Simulation summary

Ru(0001) coating on zinc blende-type SiC(110) by r2SCAN+rVV10 with HSE06 band edges -> electron barrier 0.81 eV
film of Sn(100) (I41/amd) on AlN(10-10) (P63mc) by r2SCAN+rVV10 with HSE06 band edges (remark: this method failed a lab check: a barrier's change between two metals on one substrate) -> electron barrier 2.47 eV, hole barrier 3.17 eV
monolayer α-In2Se3 (tetrahedral In down) in contact with Mo(110) by r2SCAN+rVV10 with HSE06 band edges (remark: the sheet didn't stay whole; this method failed a lab check: a barrier's change between two contacts, against spectra) -> electron barrier 0.662 eV, hole barrier 0.876 eV
Al(111) on Ta2O5(100) (B-type pentoxide structure) by r2SCAN+rVV10 with HSE06 band edges -> electron barrier 0.47 eV
CdZnTe2(110)–CrB interface by r2SCAN with HSE06 band edges (remark: this method failed its lab check) -> electron barrier 0.46 eV, hole barrier 1.02 eV
monolayer SnSe in contact with Mo(111) by r2SCAN+rVV10 with HSE06 band edges (remark: the sheet didn't stay whole; this method failed a lab check: a barrier's change between two contacts, against spectra) -> electron barrier 0.68 eV, hole barrier 0.865 eV
AlGaN2(0001)–Ni2B interface by r2SCAN with HSE06 band edges (remark: this method failed its lab check) -> electron barrier 2.18 eV, hole barrier 2.00 eV
Ru(0001) coating on HfGeO4(001) by r2SCAN+rVV10 with HSE06 band edges -> electron barrier 2.07 eV
monolayer GeSe in contact with W(100) by r2SCAN+rVV10 with HSE06 band edges (remark: the sheet didn't stay whole; this method failed a lab check: a barrier's change between two contacts, against spectra) -> electron barrier 0.933 eV, hole barrier 0.937 eV
film of Ga(100) (Cmce) on BeSiN2(010) (Pna21) by r2SCAN+rVV10 with HSE06 band edges (remark: this method failed a lab check: a barrier's change between two metals on one substrate) -> electron barrier 2.90 eV, hole barrier 3.60 eV
Cu(111) on CaTiO3(100) (orthorhombic perovskite structure) by r2SCAN+rVV10 with HSE06 band edges -> electron barrier 0.24 eV
ZrNi on InGaAs2(001) by r2SCAN with HSE06 band edges (remark: this method failed its lab check) -> electron barrier -0.16 eV, hole barrier 0.68 eV